With GGA-PBEsol, we obtain for Y2ScInN4 (P2/m) (-1.5% biaxial strain in the (010) plane) a lowest optical-branch frequency at the BZ center (negative for an imaginary mode) of 114.7 cm^-1. With GGA-PBEsol, we obtain for wurtzite LiF a lowest optical-branch frequency at the BZ center (negative for an imaginary mode) of 146.4 cm^-1. With PBE+D3(BJ), we obtain for Si<sub>2</sub>CGe (P-4m2) ((001) biaxial strain, ε<sub>∥</sub> = +2%, ε<sub>⊥</sub> = 0) a lowest optical-branch frequency at the BZ center (negative for an imaginary mode) of 151.5 cm^-1. Calculations on PbZnTe<sub>2</sub> (R-3m) with SevenNet-l3i5 (machine-learned potential) yield a lowest optical-branch frequency at the BZ center (negative for an imaginary mode) of -59.60 cm^-1. With DFT-LDA, we obtain for alpha-NiS (P63/mmc) (+1% uniaxial strain along [1-100]) a lowest optical-branch frequency at the BZ center (negative for an imaginary mode) of 97.03 cm^-1. Calculations on a sheet of HfBiCl (+2% biaxial strain in its plane) with GGA-PBE yield a lowest optical-branch frequency at the BZ center (negative for an imaginary mode) of 32.77 cm^-1. Calculations on FeSi-type CoSi (+1.2% biaxial strain parallel to (001)) with MACE-MPA-0 (machine-learned potential) yield a lowest optical-branch frequency at the BZ center (negative for an imaginary mode) of 163.2 cm^-1. With r2SCAN+rVV10, we obtain for a 2D sheet of WMoS<sub>4</sub> (uniaxially strained by +3.2% along a shortest lattice vector) a lowest optical-branch frequency at the BZ center (negative for an imaginary mode) of 145.0 cm^-1. With MACE-MPA-0 (machine-learned potential), we obtain for In<sub>4</sub>Ga<sub>4</sub>P<sub>3</sub>As<sub>5</sub> (P3m1) a lowest optical-branch frequency at the BZ center (negative for an imaginary mode) of 24.93 cm^-1. Calculations on AuAgHg<sub>2</sub> (Fm-3m) (same cell size and shape as AuAgGa<sub>2</sub>) with MACE-MPA-0 (machine-learned potential) yield a lowest optical-branch frequency at the BZ center (negative for an imaginary mode) of 98.40 cm^-1. With PET-OMat-S (machine-learned potential), we obtain for Ca3SbN (Pm-3m) (+1% uniaxial strain along [110]) a lowest optical-branch frequency at the BZ center (negative for an imaginary mode) of 99.09 cm^-1. With GGA-PBEsol, we obtain for Mg<sub>3</sub>Al<sub>2</sub>N<sub>4</sub> (C2/c) a lowest optical-branch frequency at the BZ center (negative for an imaginary mode) of 151.9 cm^-1, an average ε<sub>∞</sub> of 4.888 and a zero-frequency electronic refractive index (directional average) of 2.211. With MACE-MPA-0 (machine-learned potential), we obtain for L10 TiAl (-2.4% biaxial strain parallel to (100)) a lowest optical-branch frequency at the BZ center (negative for an imaginary mode) of 246.9 cm^-1. Calculations on RuCoSi<sub>2</sub> (P4/mmm) with MACE-MPA-0 (machine-learned potential) yield a lowest optical-branch frequency at the BZ center (negative for an imaginary mode) of 121.3 cm^-1. Calculations on KLiTe<sub>2</sub> (P6<sub>3</sub>/mmc) (pressurized to 0.5 GPa) with PBE+D4 yield a lowest optical-branch frequency at the BZ center (negative for an imaginary mode) of -44.83 cm^-1. With SevenNet-0 (machine-learned potential), we obtain for Mn<sub>3</sub>Ir<sub>2</sub>Al<sub>3</sub> (P-6m2) a lowest optical-branch frequency at the BZ center (negative for an imaginary mode) of -82.18 cm^-1. With GGA-PBEsol, we obtain for TlYS<sub>2</sub> (R-3m) (same cell size and shape as TlBiS<sub>2</sub>) a lowest optical-branch frequency at the BZ center (negative for an imaginary mode) of 46.90 cm^-1. Calculations on Pd<sub>4</sub>HfSi (Pmmn) with MACE-MPA-0 (machine-learned potential) yield a lowest optical-branch frequency at the BZ center (negative for an imaginary mode) of -111.3 cm^-1. Calculations on Nb<sub>2</sub>TiWS<sub>8</sub> (Cm) with MACE-MPA-0 (machine-learned potential) yield a lowest optical-branch frequency at the BZ center (negative for an imaginary mode) of -59.54 cm^-1. Calculations on InGaSe<sub>2</sub> (P6<sub>3</sub>mc) with PET-OMat-S+D3(BJ) (machine-learned potential) yield a lowest optical-branch frequency at the BZ center (negative for an imaginary mode) of 18.11 cm^-1. With PET-OMat-S (machine-learned potential), we obtain for Mn<sub>2</sub>Co (Fmmm) a lowest optical-branch frequency at the BZ center (negative for an imaginary mode) of 77.93 cm^-1. With GGA-PBEsol, we obtain for NiCo<sub>2</sub>Te<sub>4</sub> (Fd-3m) a lowest optical-branch frequency at the BZ center (negative for an imaginary mode) of 87.66 cm^-1. With GGA-PBEsol, we obtain for Zn6SeS2Te3 (P31m) (-0.8% biaxial strain in the (0001) plane) a lowest optical-branch frequency at the BZ center (negative for an imaginary mode) of 46.74 cm^-1. Calculations on GaAlAsSb (R3m) with GGA-PBEsol yield a lowest optical-branch frequency at the BZ center (negative for an imaginary mode) of 47.84 cm^-1.